First-principles data

At the rev-vdW-DF2 level, CNH2 adsorbed on Al-terminated θ-CuAl2(001) shows a shortest adsorbate-to-substrate C–Al bond distance of 1.94 angstrom, a shortest adsorbate-to-substrate N–Al bond distance of 2.03 angstrom, an internal C-N bond length of the adsorbate of 1.49 angstrom and an internal N-H bond length of the adsorbate of 1.02 angstrom. According to rev-vdW-DF2, CH<sub>3</sub>CH<sub>2</sub>CHC adsorbate on Al<sub>3</sub>Ti(110), Al-terminated has a shortest adsorbate-to-substrate C–Al bond distance of 1.96 angstrom, a shortest adsorbate-to-substrate C–Ti bond distance of 2.23 angstrom and a maximum C-C bond length within the adsorbate of 1.54 angstrom. According to rev-vdW-DF2, Al(C<sub>2</sub>H<sub>5</sub>)<sub>3</sub>Cl on the Al/Ni-terminated (110) surface of NiAl has a shortest adsorbate-to-substrate C–Al bond distance of 2.10 angstrom, a shortest adsorbate-to-substrate Cl–Al bond distance of 2.52 angstrom, a largest Al-C bond length inside the adsorbate of 2.33 angstrom, a maximum C-C bond length within the adsorbate of 1.54 angstrom and an internal Al-Cl bond length of the adsorbate of 2.29 angstrom. At the rev-vdW-DF2 level, CH2C(C)CH adsorbed on Al-terminated RuAl(100) precovered with 1.9 tmm per nm² (1.07 nm² cell, tmm: trimethylenemethane) shows a shortest adsorbate-to-substrate C–Al bond distance of 1.90 angstrom, a shortest adsorbate-to-substrate C–Ru bond distance of 2.07 angstrom, a C–C bond length in the adsorbate of 1.45 angstrom and a largest C-H bond length inside the adsorbate of 1.10 angstrom. At the rev-vdW-DF2 level, CH<sub>3</sub>CH(C)CH<sub>3</sub> adsorbed on the Al-terminated (110) surface of γ-TiAl shows a shortest adsorbate-to-substrate C–Al bond distance of 2.10 angstrom, a shortest adsorbate-to-substrate C–Ti bond distance of 2.16 angstrom and a maximum C-C bond length within the adsorbate of 1.56 angstrom. According to r2SCAN+rVV10, benzene adsorbed on bare α-Al2O3(0001) (molecular adsorbate, areal density 0.73 nm⁻²) has a shortest C(adsorbate)-Al(surface) bond length of 2.28 angstrom and a largest change in C-C bond length on adsorption of 0.014 angstrom. At the rev-vdW-DF2 level, HCO on the Al/Sc-terminated (111) surface of Al<sub>3</sub>Sc shows a shortest adsorbate-to-substrate C–Al bond distance of 1.96 angstrom, a shortest adsorbate-to-substrate C–Sc bond distance of 2.32 angstrom, a shortest adsorbate-to-substrate O–Al bond distance of 1.87 angstrom, a shortest adsorbate-to-substrate O–Sc bond distance of 2.18 angstrom, an internal C-H bond length of the adsorbate of 1.10 angstrom and an internal C-O bond length of the adsorbate of 1.40 angstrom. At the rev-vdW-DF2 level, CHNH<sub>2</sub> adsorbate on Al<sub>3</sub>Ta(110), Al-terminated shows a shortest adsorbate-to-substrate C–Al bond distance of 1.96 angstrom, a shortest adsorbate-to-substrate C–Ta bond distance of 2.38 angstrom, a shortest adsorbate-to-substrate N–Al bond distance of 1.96 angstrom, an internal C-H bond length of the adsorbate of 1.10 angstrom, an internal C-N bond length of the adsorbate of 1.51 angstrom and an internal N-H bond length of the adsorbate of 1.03 angstrom.